First-principles data

Compound	Symmetry	Functional	Remark	Magnetic moment per atom [μB/atom]
Ba₂BiFeS₅	Pnma, orthorhombic	HSE06	in its own antiferromagnetic order	0.00